Calculated properties

Within band alignment (HSE06, as a correction to r²SCAN+rVV10), the (011) surface plane of AlCuSeS in I2_12_12_1 (against: water) (remark: from the mean of two faces 0.5 eV apart) is found to have a band-edge margin for hydrogen production at pH 7 with the HSE06 hybrid functional of 0.52 eV, a HSE06 driving force for water oxidation at pH 7 of 0.91 eV and a lesser of the H₂ and O₂ evolution margins in neutral water at the lowest-energy facet with the HSE06 hybrid functional of 0.52 eV.

The (10-10) surface plane of N2H8W3S13 in P31m (against: water) was studied in band alignment (HSE06, as a correction to r²SCAN+rVV10), where its band-edge margin for hydrogen production at pH 7 with the HSE06 hybrid functional equals 1.29 eV, its HSE06 driving force for water oxidation at pH 7 equals 0.15 eV and its lesser of the H₂ and O₂ evolution margins in neutral water at the lowest-energy facet with the HSE06 hybrid functional equals 0.15 eV.

The (110) surface plane of SnPb2O4 in Pbam (against: water) was studied in band alignment (HSE06, as a correction to r²SCAN+rVV10), where its band-edge margin for hydrogen production at pH 7 with the HSE06 hybrid functional equals 2.11 eV, its HSE06 driving force for water oxidation at pH 7 equals -0.20 eV and its lesser of the H₂ and O₂ evolution margins in neutral water at the lowest-energy facet with the HSE06 hybrid functional equals -0.20 eV.

Within band alignment (HSE06, as a correction to r²SCAN+rVV10), the (11-26) surface plane of paraelectric NbLiO3 (remark: a learned potential puts a cut that couldn't be used 0.10 J/m² lower; the crystal distorts in a learned potential) is found to have a band-edge margin for hydrogen production at pH 7 with the HSE06 hybrid functional of -0.20 eV, a HSE06 driving force for water oxidation at pH 7 of 2.94 eV and a lesser of the H₂ and O₂ evolution margins in neutral water at the lowest-energy facet with the HSE06 hybrid functional of -0.20 eV.

The (110) surface plane of AlBeMgLiTe4 in I-4 (against: water) was studied in band alignment (HSE06, as a correction to r²SCAN+rVV10) (remark: from the mean of two faces 0.3 eV apart; about 0.5 eV more on a face of like energy), where its band-edge margin for hydrogen production at pH 7 with the HSE06 hybrid functional equals 0.98 eV.

Within band alignment (HSE06, as a correction to r²SCAN+rVV10), the (010) surface of MgCd2ZnGe4N8 in P1 (against: water) (remark: about 0.5 eV less on a face of like energy) is found to have a band-edge margin for hydrogen production at pH 7 with the HSE06 hybrid functional of 0.82 eV and a lesser of the H₂ and O₂ evolution margins in neutral water at the lowest-energy facet with the HSE06 hybrid functional of 0.82 eV.

The (010) surface plane of SiAsS in P222_1 was studied in band alignment (HSE06, as a correction to r²SCAN+rVV10), where its band-edge margin for hydrogen production at pH 7 with the HSE06 hybrid functional equals 0.58 eV, its HSE06 driving force for water oxidation at pH 7 equals 0.96 eV and its lesser of the H₂ and O₂ evolution margins in neutral water at the lowest-energy facet with the HSE06 hybrid functional equals 0.58 eV.

The (010) surface plane of Sb3AsO6 in P-1 (against: water) was studied in band alignment (HSE06, as a correction to r²SCAN+rVV10), where its band-edge margin for hydrogen production at pH 7 with the HSE06 hybrid functional equals 0.97 eV, its HSE06 driving force for water oxidation at pH 7 equals 1.00 eV and its limiting margin by which the HSE06 band edges straddle the water redox potentials at pH 7 equals 0.97 eV.